- MgLaCu2Al intermetallic (I-4m2, tetragonal), (100) surface plane, 8.3 Å thick film: TM calculated E_gap 0.0 eV
- hafnium rhodium silicide HfRhSi, thin (100)-oriented layer, roughly 13 Å in thickness, outermost Hf sites occupied by Ti: HSE06 calculated E_gap 0.0 eV
- SnPdTeSe3 (P2_1, monoclinic): PBEsol calculated E_gap 0.0 eV
- AlIn3N3P (Cm, monoclinic), (010) surface plane, 10.7 Å thick film: HSEsol calculated E_gap 0.8 eV
- Rh5NiAl6 intermetallic (Immm, orthorhombic): HSE06 calculated E_gap 0.0 eV
- hafnium germanate (P2_12_12, orthorhombic), (010) surface plane, 10.0 Å thick film: MS0 calculated E_gap 3.5 eV
- NbTlOBr4 (C2, monoclinic), ultrathin sheet, layer number N = 1: rVV10 calculated E_gap 1.2 eV
- WPt2Ni (I4/mmm), (100) surface, 5.7 Å film: HSE06 calculated E_gap 0.0 eV